Calculated properties

Within DFT (PBE), hexagonal ordered InGa₀.₅Al₀.₅O₃ (P-6m2) (+1% (0001) biaxial strain) is found to have a calculated Eg^dir of 1.871 eV. Within GFN1-xTB (tight binding), a two-dimensional crystal of zirconium disulfide (uniaxial Δa/a0 = -1.5%, with a the shortest lattice vector) is found to have a strain energy Es of 1.372 meV/atom and a uniaxial stress (tension positive) of -0.714 N/m. Within DFT-LDA, monoclinic Sn₂Ge₃C₃ (Pm) (remark: doubtful: it relaxed to a cell whose proportions differ from the given one's by over 8%) is found to have a density of states at the Fermi energy of 0.155 states/eV per atom. trigonal NbMoSSe₃ (P3m1) was studied in r2SCAN meta-GGA (remark: doubtful: it includes the strain energy of another functional's geometry), where its E_f equals -0.88 eV/atom.